First-principles data

r2SCAN with a full core hole predicts that an O atom (of a hydroxyl; neighbours Zn at 2.09 Å (which has 4 O), In at 2.16 Å (6 O), In at 2.32 Å (5 O); H at 0.995 Å; 1.0 Å from the defect) at interstitial H (charge +1; as a hydroxyl; nearest metals Zn at 2.5 Å, Zn at 2.5 Å, In at 2.7 Å, In at 2.7 Å and In at 2.7 Å) in amorphous In-Ga-Zn oxide (In:Ga:Zn = 1:1:2) (1 eV broadening, energy scale calibrated to ZnO's measured peak) (remark: such values missed their lab check; a learned potential made the glass; includes a lasting rearrangement of the glass) has an O K-edge XANES onset energy at σ = 0.25 Mb of 533.25 eV, a centre of gravity of the oxygen K-edge X-ray absorption spectrum over 528–548 eV of 539.17 eV and an energy of the sole O K-edge XANES peak of 538.4 eV.

RPBE-D3//r2SCAN+rVV10 predicts that ZnEt2 adsorbed on β-Si3N4(10-10) with 4.5 NH2 and 4.5 NH per nm² (coverage 0.76 per nm², intact) (remark: not checked against measurements) has an adsorption energy, defined as E(adsorbate/surface) − E(surface) − E(free adsorbate) of -1.03 eV.

HSE06-D3//r2SCAN+rVV10 gives Mo(CO)6 adsorbed on F-terminated Si(100)-(2×1) with one F per dimer atom (coverage 0.85 per nm², intact) (remark: not checked against measurements) an adsorption energy, defined as E(adsorbate/surface) − E(surface) − E(free adsorbate) of -0.65 eV.

LAK on r2SCAN geometries gives carbon-doped InP (F-43m) with a dopant concentration of 3.1×10²⁰ atoms/cm³ (1.56% of the indium replaced) (periodic array of neutral dopants, at the undoped r2SCAN+rVV10 lattice, site symmetry 3m, no spin-orbit coupling) (remark: not checked against measurements) a calculated host E_g without dopants of 1.606 eV.

HSE06 ΔSCF gives a Si atom (bonded to 1 H at 1.49 Å and 4 O at 1.67 to 1.75 Å; bonded to the added H; 3.5 Å into the amorphous SiO2 from the interface) at interstitial H (charge -1; 3.5 Å into the amorphous SiO2 from the interface) in a stack of N-incorporated SiO2 on 4H-SiC(11-20) (remark: atoms' shifts narrowly missed their lab check; one small model of the interface; the frozen core made Si's shifts 12% too large in test molecules; includes this model's interface dipole) a ΔBE(Si 2p) vs. the interior average of defect-free 4H-SiC of 0.60 eV.

rev-vdW-DF2 gives MoO2Cl2 adsorbed on Si-terminated tetragonal MoSi2(112) precovered with 6.5 CH3 per nm² (1.24 nm² cell) (remark: this method missed its lab check on clean surfaces; the surface itself rearranges; the layer rearranges into a higher form than its reference, and a lower one may exist; it may split as it lands; an adsorbed state may be short-lived; the layer has a lower arrangement that the search missed; may include a further rebuilding of the surface) a coverage-induced change in adsorption energy from the clean surface (positive if weaker) of 0.46 eV.

r2SCAN+rVV10//rev-vdW-DF2 gives the reaction CH3O* → CH3* + O* on Al-terminated Ni2Al3(10-11) (remark: not checked against measurements) a reaction energy with each species adsorbed separately of -1.68 eV.

ωB97X-D3(BJ) predicts that the TS of the protolysis Hf(NH2)Cl3(g) + NH3(g) → Hf(NH2)2Cl2(g) + HCl(g) (singlet path) has a distance between the Hf and Cl atoms of the bond being broken of 3.01 Å, a Mayer bond order of the breaking Hf–Cl bond of 0.19, a distance between the H and N atoms of the bond being broken of 2.70 Å, a Mayer bond order of the breaking H–N bond of 0.00, a forming Hf–N bond length of 2.03 Å and a Mayer bond order of the incipient Hf···N bond of 1.11.

r2SCAN+rVV10//rev-vdW-DF2 predicts that HF on the Co/Si-terminated (110) surface of CoSi2 (remark: the same calculation in rev-vdW-DF2 missed its lab check on binding energies) has a harmonic ΔG_ads at 200 °C, 10 Pa of 0.63 eV, a harmonic ΔG_ads at 300 °C, 10 Pa of 0.82 eV and a harmonic ΔG_ads at 400 °C, 10 Pa of 1.00 eV.

r2SCAN+rVV10//rev-vdW-DF2 predicts that the reaction Mo((CH3)3CN)2* → Mo(CH3C(CH2)(CH3)N)((CH3)3CN)* + H* on Si-terminated Mo5Si3(110) (remark: this method puts whole depositions too far uphill) has a reaction energy with each species adsorbed separately of -0.75 eV.

HSE gives a complex of Ta incorporated on the Hf sublattice and Mg incorporated on the Hf sublattice in polar orthorhombic HfO2 [Pca21] (charge 0, spin 1/2, about C1 symmetry, nucleus: O with 3 Hf at 2.01 to 2.22 Å, 2.58 Å from the atom with the most spin) (remark: this charge is never the stable one; the electron may be partly the host's own) an isotropic hyperfine parameter a for ¹⁷O of -13.0 MHz, an axial component of the ¹⁷O hyperfine tensor, (A∥ − A_iso)/2 of -11.9 MHz, a nuclear quadrupole coupling constant of ¹⁷O of 1.91 MHz, an EFG asymmetry (V_xx − V_yy)/V_zz of 0.57, a Voronoi spin population of the atom of 0.067 electrons and a PAW-sphere s spin population of the atom of 0.002 electrons.

rev-vdW-DF2 gives S diffusion into the Si-terminated NbSi2(10-12) surface (1.0 S atoms/nm², from its most stable site up to 2.15 Å deep to that 2.15 to 4.3 Å deep) (remark: not checked against measurements; a host atom moved far off its site; metastable, as a structure with a displaced host atom lies over 1 eV lower; the saddle leads to a state with a displaced host atom; not the effective barrier, as the route passes a lower minimum that would trap the atom) an energy of the saddle point relative to the starting site, without zero-point energy of 1.06 eV.

RPBE + dilute-defect thermodynamics predicts that an added Al atom in NiAl [Pm-3m] (having taken the site of one Ni, which it pushed off) (remark: not checked against measurements; a host atom left its site as it relaxed; may not be converged with the cell's size; may depend on the cell's size) has an E_f,eff (low T, stoichiometric composition) of 5.24 eV.

RPBE//rev-vdW-DF2 gives the reaction CH2CHCHCH2* → CH2CHCHCH* + H* on Rh(100) (remark: not checked against measurements) a reaction energy with each species adsorbed separately of 0.16 eV.

ωB97M-V//ωB97X-D3(BJ) gives gaseous Cr(CO)4(CNMe)⁺ (cation of: tetracarbonyl(methyl isocyanide)chromium) (remark: a ground state's spin is unsure) a spin multiplicity of the ground state of 4.

RPBE//r2SCAN+rVV10 gives the removal of one surface atom as CH2(g) on diamond(100)-(2×1) surface with H on both atoms of every dimer, one each, following adsorption of 1.0 HF per nm² (1.01 nm² cell) (remark: not checked against measurements; a rebuilt layer, which a real surface needn't reach; an upper bound) a removal energy at the easiest site found, with any ligands taken from the surface of 5.05 eV.

rev-vdW-DF2 predicts that the reaction CH3OH* → CH3* + OH* on Ru(0001) precovered with 1.3 dmbd per nm² (1.59 nm² cell, dmbd: 2,3-dimethylbutadiene) (remark: this method missed its lab check on clean surfaces' barriers; only an estimate, as no saddle converged) has a barrier height from the adsorbed reactant to the transition state of 1.22 eV, an E_a of the reverse step, with the products adsorbed apart as the reference of 2.07 eV and an apparent activation energy relative to the gas-phase reactant of 0.58 eV.

DD-PBE0 on HSE06 geometries predicts that Al on Hf's site next to Y on Hf's site in HfZrO4 [Pc] (polar orthorhombic phase, Hf and Zr in alternate (001) planes, charge -1, spin 1/2, about C1 symmetry, nucleus: Zr with 7 O at 2.06 to 2.33 Å, 3.62 Å from the atom with the most spin) (remark: this charge is never the stable one) has a ⁹¹Zr nuclear quadrupole coupling constant (NQCC) of -28.8 MHz and a Voronoi spin population of the atom of -0.001 electrons.

HSE06 on r2SCAN+rVV10 geometries predicts that polar o-Hf0.5Zr0.5O2 with 3.12% of the cations replaced by Sr and 1.56% of the O sites left vacant as compensation (clamped to the polar phase's (111) plane at +2% biaxial strain, in its own lowest orientation, one quasi-random Zr16Hf15SrO63 cell) (remark: not checked against measurements) has a HOMO offset relative to the polar Pca2_1 film, with levels aligned at the anions of 0.00 eV and a conduction band edge relative to that of the polar Pca21 film, with levels aligned at the anions of 0.00 eV.

HISS predicts that a complex of the H interstitial and O incorporated on the C sublattice in 4H-SiC (on the quasi-cubic site of C, net spin 0 μB at charge +1 and 1 μB at charge 0, in a metastable form at charge +1) (remark: such values missed their lab check) has a vertical electron photoionization energy of the defect in charge state 0 of 1.00 eV and a vertical photoluminescence energy for hole capture at charge 0 of 2.68 eV.

optB88-vdW//rev-vdW-DF2 predicts that NH3* → NH2* + H* on EtCp-precovered Ir(211) (1.6 EtCp/nm²) (1.82 nm² cell) (remark: the same calculation in rev-vdW-DF2 missed its lab check on clean surfaces' barriers; the clean surface's cell may differ in width) has an E_TS(covered) − E_TS(clean), both relative to the gas phase of 0.27 eV.

HSE predicts that a complex of Fe incorporated on the Ga sublattice and Cd incorporated on the Ga sublattice in wurtzite GaN (charge 0, spin 2, about C1 symmetry, nucleus: Ga with 4 N at 1.93 to 1.98 Å, 3.18 Å from the atom with the most spin) has a nuclear quadrupole coupling constant (NQCC) of gallium-69 of 13.2 MHz, an EFG asymmetry (V_xx − V_yy)/V_zz of 0.13, a Voronoi spin population of the atom of 0.011 electrons, a PAW-sphere s spin population of the atom of 0.003 electrons, a spin-up minus spin-down p occupation in the atom's PAW sphere of 0.008 electrons and a d-orbital spin population in the atom's PAW sphere of 0.002 electrons.

LAK on r2SCAN geometries predicts that an O atom (bonded to 1 In and 2 Ga; 2.92 Å from the defect) at an O vacancy holding two H (charge 0; as two H on metals; the missing O was bonded to 1 In and 2 Ga; nearest metals Ga at 2.1 Å, In at 2.1 Å, Ga at 2.4 Å, Ga at 3.2 Å and In at 3.7 Å) in amorphous mixed oxide of indium, gallium and zinc in the atomic proportions 3:2:1 (remark: such values missed their lab check; a learned potential made the glass) has a ¹⁷O C_Q of 4.86 MHz.

r2SCAN-D4/SMD//B3LYP-D4 predicts that aqueous-phase scission of the silicon–germanium bond in SiF3-Ge(SiH3)3 (a molecular model for SiGe) by the HF2⁻ ion (3 further explicit waters, etchant at 1 mol/L, associative path) (remark: this method missed its lab check) has a relative Gibbs energy of intermediate 1 (adduct, 25 °C, separated reactants = 0) of -19.2 kJ/mol, a G(TS2) − G(separated reactants) for the Si–F bond-forming and H-transfer step at 25 °C of -5.5 kJ/mol, a Gibbs energy ΔG of the 2nd intermediate (addition complex) relative to the infinitely separated reactants at 25 °C of -29.4 kJ/mol, a free energy at 25 °C of the third activated complex (cleavage of the Si-Ge bond) with the separated reactants taken as zero of -15.7 kJ/mol, a relative Gibbs energy of IM3 at 25 °C (bond broken, new group bound to the center, separated reactants = 0) of -37.4 kJ/mol and a G_rel of the 4th TS (H transfer, 25 °C, zero at separated reactants) of -39.9 kJ/mol.